formula & lab value & functional & E_form [eV/atom] \\
\hline
monoclinic gallium(III) oxide & formation enthalpy = -1080 kJ/mol (298 K) & r2SCANh & -2.1 \\